DFT results

| Crystal | Case | Functional | Remark | Result |
|---|---|---|---|---|
| amorphous Ga-Zn oxide (Ga:Zn = 1:1) | Ga atom (with a share of the trapped electrons; neighbours O at 1.88, 1.91 and 1.92 Å; nearest metal Ga at 2.54 Å; 1.66 Å from the defect) at an O vacancy (charge 0; the missing O was bonded to 2 Ga and 1 Zn; nearest metals Ga at 1.5 Å, Ga at 1.7 Å, Zn at 2.5 Å, Ga at 3.5 Å and Ga at 3.8 Å) | r²SCAN | not checked against measurements; a learned potential made the glass; with the core hole its sign may differ | initial-state Ga 1s binding-energy shift (relative to its element's mean in the defect-free film) 0.44 eV; initial-state Ga 1s binding-energy shift (relative to the same atom without the defect) 0.23 eV |
| β-Si3N4(0001) covered with NH2 (6.0 nm⁻²) and NH (6.0 nm⁻²) | band of the scissor of NH2 bonded to Hf and Si (one mode per cell) at the reacting site before the step N-Hf(NH2)(NEtMe)2* + NH3 → N-Hf(NH2)2(NEtMe)* + HNEtMe (earlier: Hf(NEtMe)4 binds at N-H and loses NEtMe as HNEtMe, then NH3 replaces the grafted group's NEtMe with NH2, releasing HNEtMe), 1.5 nm² supercell | GGA-PBEsol | such values missed their lab check in r2SCAN+rVV10 | harmonic wavenumber 1508 cm-1 |